## 180° (100) wall between ferroelectric domains of Pca21 orthorhombic ZrO2, tetragonal pattern retained, half-cell shift of the polar layers, εa = 0% and εb = -3% normal to the polar axis
LDA on r2SCAN+rVV10 geometries results
remark: not checked against measurements; no true barrier, as the top lies below an end in this method
barrier for the whole wall to move one step (with oxygen staying in its cation tetrahedron): -0.1 mJ/m²